First-principles data

At the LAK on r2SCAN geometries level, an O atom (neighbours Zn at 1.97 Å (which has 4 O), In at 2.07 Å (5 O), In at 2.09 Å (5 O); 2.4 Å from the defect) at an O vacancy (charge +1; the missing O was bonded to 2 In, 1 Ga and 1 Zn; nearest metals Ga at 1.5 Å, Zn at 2.0 Å, In at 2.1 Å, In at 2.6 Å and Zn at 3.3 Å) in amorphous InGaZnO4 (cooled at 3 K/ps) (remark: a learned potential made the glass; this form is never the stable one in HSE06) shows a s-channel spin population in the atom's projector augmented-wave sphere of 0.004 electrons and an atomic p spin population (PAW sphere) of 0.035 electrons.